Calculated properties

When a (110)-cut slab of RhMnTe (~11 Å thick, indexed on the ordered crystal's axes, outermost Mn replaced by Fe) is calculated with DFT (r2SCAN), the near-Fermi-level density of states (DOS, window half-width ≈ 0.2 eV) is 0.432 states/eV per atom, the spin polarization near the Fermi level is 39.73 % and the maximum atom-resolved spin moment is 4.195 μ_B.

When the (110) surface plane of FeTaZr2 [P4mm] (slab thickness = 4.4 Å) is calculated with hybrid DFT (HSE06), the near-Fermi-level density of states (DOS, window half-width ≈ 0.2 eV) is 0.553 states/eV per atom, the spin polarization near the Fermi level is -9.31 % and the maximum atom-resolved spin moment is 2.596 μ_B.